Simulation summary

cubic Zn<sub>2</sub>Ti<sub>3</sub>O<sub>8</sub>, substitutional Cl impurity at the O site (Cl<sub>O</sub>), 24e site (0.11, 0.14, 0.39) by r²SCAN with HSE06 band edges (remark: further charges may be stable) → unpaired electron number in the q = +1 state 0.00, unpaired electron number in the q = 0 state 1
BaLa2PtO5 (space group P4/mbm), Mn on Pt's site by r²SCAN with HSE06 band edges → unpaired electron number in the q = +1 state 4, unpaired electron number in the q = 0 state 3
Sr3P4 (space group Fdd2), N on P's site, site 16b at 0.09 0.17 0.99 by r²SCAN+rVV10 with HSE06 band edges → unpaired electron number in the q = +2 state 0.00, unpaired electron number in the q = +1 state 1, unpaired electron number in the q = 0 state 0.00
hexagonal cadmium sulfide (space group No. 186), substitutional Co impurity at the Cd site (Co<sub>Cd</sub>), on the 2b lattice site, (x, y, z) = (1/3, 2/3, 0.17) by r²SCAN+rVV10 with HSE06 band edges (remark: further charges may be stable) → unpaired electron number in the q = +1 state 4, unpaired electron number in the q = 0 state 3
Al5C3N (space group P63/mmc), C on N's site by r²SCAN with HSE06 band edges (remark: further charges may be stable) → unpaired electron number in the q = 0 state 1, unpaired electron number in the q = -1 state 0.00
monoclinic ordered MgTe<sub>0.5</sub>Se<sub>0.5</sub> (space group No. 8), Se interstitial (Se<sub>i</sub>) by r²SCAN+rVV10 with HSE06 band edges → unpaired electron number in the q = +2 state 0.00, unpaired electron number in the q = 0 state 0.00, unpaired electron number in the q = -1 state 1, unpaired electron number in the q = -2 state 0.00
Al2GeSe (space group I-42d), Si on Al's site by r²SCAN with HSE06 band edges (remark: further charges may be stable) → unpaired electron number in the q = +1 state 0.00, unpaired electron number in the q = 0 state 1
trigonal SrCa<sub>2</sub>P<sub>2</sub> (space group No. 164), substitutional La impurity at the Sr site (La<sub>Sr</sub>) by r²SCAN+rVV10 with HSE06 band edges → unpaired electron number in the q = +1 state 0.00, unpaired electron number in the q = 0 state 1